Computed values

| Formula | Space group | Case | Theory | Remark | Result |
|---|---|---|---|---|---|
| MnFe8Pt2Pd | Pm | neutral Mn-on-Fe antisite (site 2 of 5), 24-atom cell | HSE | not the ground state; doubtful: the cells may differ in a second way, such as a distortion that only some of them made, so their differences needn't come from the stated change | density of states within about 0.4 eV of the Fermi level 0.359 states/eV per atom; spin polarisation near the Fermi level -51.08 %; net spin moment of the cell 59.83 μB |
| In5N4P | R3m, no. 160 | (11-20) face, film thickness 3.6 Å | HSE12 | - | calculated smallest direct gap 2.500 eV |
| W3B2 | P4/mbm, no. 127 | neutral boron vacancy (VB), 30-atom supercell | GGA-PBEsol | - | density of states within about 0.4 eV of the Fermi level 0.443 states/eV per atom |
| CsC2N5 | C2/c, no. 15 | germanium replacing carbon (GeC) (2-fold site), site fraction 1/8 | HSE | - | substitution energy 3.7 eV |
| Pd2Si | P31m, no. 157 | tungsten replacing palladium (WPd) (4-fold site), site fraction 1/18 | r²SCAN+SOC | - | substitution energy 3.1 eV |
| PbAl2ZrO6 | P-3m1, no. 164 | (11-20) face, film thickness 3.4 Å | WC | - | ionization potential 5.1 eV |
| Mo2AlN | P63/mmc, no. 194 | phosphorus replacing nitrogen (PN), x_P = 12.5% | WC | - | density of states within about 0.4 eV of the Fermi level 0.730 states/eV per atom |
| Mg2Sn2GeO8 | C2 | - | evGW0@r²SCAN | - | calculated band gap 5.2 eV |